compound; space group; functional; formation energy [eV per atom]
YScRh₂Te₂; P-4m2; PET-OMat-S (machine-learned potential); -1.07